Calculated properties

Formula & Symmetry & System & Method & Remark & Result \\
\hline
orthorhombic CoTa & Cmcm & - & r²SCAN+SOC & - & DOS near EF (about ±0.4 eV) 1.036 states/eV per atom \\
rhombohedral GaIn₆As₇ & R3m & - & DFT-PBEsol & - & polycrystalline shear modulus in the Voigt-Reuss-Hill approximation 27.22 GPa; Hill Young's modulus EH 70.40 GPa; elastic constant C11 97.70 GPa; elastic constant C12 38.87 GPa; elastic constant C13 32.83 GPa \\
PtCsF₆ & - & (112̄0) slab, thickness t ≈ 8 Å (ordered-cell indices), Br substitution at the outermost F sites & DFT-PBEsol & - & DOS near EF (about ±0.2 eV) 0.695 states/eV per atom \\
rhombohedral Ag₃K₃Sb₂ & R3̄m & - & DFT (LDA) & - & electron effective mass 0.19 mₑ \\
cubic InScFr₂Cl₆(110) & Fm3̄m & 11.6-Å-thick slab & DFT-PBEsol & - & electron affinity 3.44 eV \\
monoclinic VMgSiO₅ & Cc & - & SCAN & - & maximum spin magnetic moment on a single atom 1.003 Bohr magnetons \\
orthorhombic NiTa₂TiSi₄ & Pmm2 & Hf-on-Ti substitution, substituted fraction x = 1/4 & PBEsol+DMFT & - & max. long-lived d moment (PM state) 0.182 Bohr magnetons; max. instantaneous d moment 1.614 Bohr magnetons \\
monoclinic In₃AuSr₂(010) & Cm & 7.3-Å-thick slab & DFT-HSE06 & doubtful: it includes the strain energy of another functional's geometry & E_surf 0.74 J m-2 \\
monoclinic Ge₃SiC & C2/m & N-on-C substitution, substituted fraction x = 1/6 & GFN1-xTB (tight binding) & - & DOS near EF (about ±0.4 eV) 0.185 states/eV per atom \\
monoclinic silicon ditelluride & P2₁/c & ultrathin sheet, number of layers: 1 & HSE03 & - & ionization potential 5.47 eV \\
monoclinic Ni₅O₈(100) & C2/m & 13.5-Å-thick slab & DFT-r2SCAN & not the ground state & electron affinity 5.03 eV \\
VLuO₃ perovskite(001) & - & 7.7-Å-thick slab & WC & - & magnetic moment per atom 0.40 μB per atom \\
SnIn₂SrO₆ & - & (112̄0) slab, thickness: approx. 11 Å, indexing: ordered cell & DFT-HSE06 & - & ionization potential 7.48 eV \\
monoclinic Al₄Mg₂Sr₃(010) & C2/m & 7.2-Å-thick slab & vdW-DF3-opt1 & - & electron work function 2.98 eV \\
tetragonal TaTi₂Sb(110) & P4/mmm & 9.7-Å-thick slab & DFT-r2SCAN & - & E_surf 1.50 J m-2 \\
Sc2PdCu2 & - & (110) film, about 12 Å thick (on the ordered crystal's own axes), with Au for the outermost Cu & DFT-r2SCAN & - & computed band gap Eg 0.00 eV \\